Calculations on HfCl4 adsorbed on a full inhibitor layer of aniline (bound by aniline → aniline*; 3.3 per nm²) on a-HfO2 surface covered with fluorine at 6.7 atoms/nm² (1.19 nm² surface unit cell) with transition-state theory on rev-vdW-DF2//r²SCAN+rVV10 (remark: not checked against measurements; one patch of a glass that a learned potential made; the slab has a lower form; with estimated vibrations) yield a common logarithm of k_des in s⁻¹ for the molecularly adsorbed species leaving intact at 150 °C of 12.4.
Calculations on Mo(CO)6 adsorbed on a full inhibitor layer of pivalic acid (bound by tBuCOOH → C5H9O2* + ½ H2; 3.9 per nm²), less one molecule per cell, on clean TiN(100) (1.78 nm² surface unit cell) with transition-state theory on r²SCAN+rVV10 (remark: not checked against measurements; its electronic state is in doubt; with estimated vibrations) yield a common logarithm of k_des in s⁻¹ for the molecularly adsorbed species leaving intact at 150 °C of 12.7.